Computed values

crystal, symmetry, theory, remark, ΔE_mix vs. F-43m TaAlCo4 and F-43m TaAlCu4 [meV atom⁻¹]
Cu3CoAlTa, No. 160, RPA@r2SCAN, doubtful: the cell and its end members may not have kept one structure, -32.55
TaAlCo2Cu2, Imm2, AM05, doubtful: it includes the strain energy of another functional's geometry, -2.838